First-principles data

With r²SCAN, we obtain for Ca2CdZnS4 (I-42m) a total magnetic moment per atom of 0.00 Bohr magnetons per atom. Calculations on Ca2NiTeO6 (P21/c) with r2SCAN+U yield a formation energy from the elements of -2.24 eV atom⁻¹. With r²SCAN, we obtain for a neutral vacant nitrogen site (Va_N) in monoclinic Zr₅O₂N₅ (C2/m) (nitrogen-rich environment) an E_form of 3.31 eV. Calculations on triclinic Cu₃ZrSe₃ (P1̄) with r2SCAN+rVV10 yield a density of 6.73 g/cc, an energy above the lowest-energy combination of other phases of 167 meV atom⁻¹ and an energy of cohesion of 4.37 eV atom⁻¹. Calculations on a neutral vacant sulfur site (Va_S) in orthorhombic NdPS (Pnma) (sulfur-rich environment) with r2SCAN+rVV10 yield an E_form of 3.73 eV. Calculations on the rhombohedral Mn₃CrS₆ (112̄6) surface (R3̄) with r²SCAN yield a r2SCAN molecular adsorption energy of H₂ of -0.14 eV. Calculations on cubic GaP with r²SCAN yield a formation energy from the elements of -0.53 eV atom⁻¹. Measurements on GaP (F-43m) find a formation enthalpy of -102 kJ/mol (cubic). With r2SCAN+rVV10, we obtain for tetragonal AgMg₂GaS₄ (I4̄2m) a theoretical VBM–CBM gap of 2.61 eV.